clean (2 × 1) Si(001) surface, band of the antisymmetric Si-H stretch of SiH2 bonded to C and Ge (one mode per cell) at the reacting site after the step SiH3CH3(g) → SiH2CH3* + H* (at neighbouring atoms of two dimers in one row (bare Si and bare Ge)), 2.4 nm² supercell | r2SCAN+rVV10 (remark: the product may have lower forms) | mean length of the stretching bonds: 1.484 Å | Cartesian force constant between the bond's two atoms (along the bond): 16.7 eV/Å²
Ba-substituted polar orthorhombic Hf0.5Zr0.5O2 with Ba on 3.12% of cation sites and 1.56% of the O sites vacant to compensate it, (111) film, +3% epitaxial strain, one Zr16Hf15BaO63 SQS supercell | r2SCAN+rVV10 | effective coordination number of Ba: 7.1 | mean bond length of Ba: 2.617 Å | effective coordination number of Hf: 6.4 | mean bond length of Hf: 2.137 Å | effective coordination number of Zr: 6.3 | mean bond length of Zr: 2.149 Å
single Ne atom on free-standing nanoporous graphene (one hexagon of six C atoms removed, 6 pore-edge atoms substituted by N) | rev-vdW-DF2 on r2SCAN+rVV10 geometries (remark: r2SCAN+rVV10 missed its lab check on the few such cases measured) | adsorption energy (in its physisorption well, negative if bound): -0.049 eV
gas-phase C2H4⁺ formation via e⁻ + InH3(C2H4) → InH3 + C2H4⁺ + 2e⁻ | ωB97M-V//ωB97X-D3(BJ) (remark: not checked against measurements) | thermochemical threshold energy at 0 K: 10.56 eV
amorphous InGaZnO4 of low density (4.75 g/cm³), O atom (bonded to 2 Ga and 1 Zn; 2.82 Å from the defect) at interstitial H (charge +1; as a hydroxyl; nearest metals Ga at 2.4 Å, Zn at 2.5 Å, Zn at 2.7 Å, Zn at 2.7 Å and Zn at 3.2 Å) | r2SCAN (remark: such values missed their lab check; a learned potential made the glass) | quadrupole coupling C_Q of ¹⁷O: 4.99 MHz | field-gradient asymmetry η: 0.39
Ru (0001), bare, reaction [C5H7O2]* + Ru(chd)(CO)3 → [C5H7O2]Ru(chd)(CO)2* + CO (Ru(chd)(CO)3 = tricarbonyl(1,3-cyclohexadiene)ruthenium) at a full inhibitor layer of acetylacetone (enol) (bound by Hacac → C5H7O2* + ½ H2; 2.5 per nm²), 1.57 nm² surface unit cell | r2SCAN+rVV10 (remark: an unconfirmed saddle) | reacting Ru-O distance at the transition state: 2.97 Å | reacting Ru-C distance at the transition state: 3.11 Å
gaseous W(CO)4(PH3), name: tetracarbonyl(phosphine)tungsten | PBE0-D3(BJ)//ωB97X-D3(BJ) (remark: not checked against measurements) | vertical ionization energy: 7.85 eV | adiabatic ionization energy: 7.72 eV | vertical electron affinity: 1.60 eV | adiabatic electron affinity: 1.83 eV | anion vertical detachment energy: 2.12 eV
reaction Mo(cyclo[C(CHCH3)CHCHCHCHCH])(PhEt)* → Mo(PhEt)* + cyclo[C(CHCH3)CHCHCHCHCH]* on Mo(111), PhEt: ethylbenzene | r2SCAN+rVV10//rev-vdW-DF2 (remark: this method puts whole depositions too far uphill) | reaction energy (each species adsorbed separately): -0.33 eV
bare (111)-oriented iridium surface, Cl atom (bonded to Al, and to Ir of the surface; one of 2 alike) of intact adsorbed AlCl3, coverage 0.98 × 10¹⁴ cm⁻² | r2SCAN+rVV10 | bond length Cl-Al: 2.25 Å | bond length Cl-Ir (to the surface): 2.46 Å | height above the adsorbate-free surface's top heavy atom: 2.5 Å
wurtzite GaN (P63mc), vacancy on Ga's site, charge -3, no free-carrier scattering, averaged over directions | PBEsol (partly with r2SCAN force constants) + T-matrix and Boltzmann transport (remark: the same calculation in r2SCAN missed its lab check on dopants that give free carriers; the defect's scattering is probably a little low; a lower structure may have been missed; this charge state may not be the stable one) | threshold defect concentration (lowering the lattice thermal conductivity at 300 K by 10%): 3.8e+18 cm⁻³ | threshold defect concentration (lowering the lattice thermal conductivity at 300 K by 50%): 5e+19 cm⁻³
bare W(110), C atom (in C4F3; bonded to F and 2 C, and to W of the surface) of reacted hexafluorobutadiene (split into 3 × F (on W) and C4F3 (on W)), coverage 0.88 per nm² | RPBE ΔSCF on r2SCAN+rVV10 geometries (remark: not checked against measurements; other products may be lower) | core-level C 1s binding-energy shift (relative to C bonded to 2 C and F in gaseous C4F6, after adding the adsorbate-free surface's work function): -3.01 eV
layered hexagonal (held flat) Al0.75Sc0.25N with La on 8.33% of the cation sites, clamped to the wurtzite phase's (0001) plane at 0% biaxial strain, one quasi-random Al32Sc12La4N48 cell | HSE06 on r2SCAN+rVV10 geometries (remark: this method missed its lab check) | calculated band gap (counting any defect levels): 2.54 eV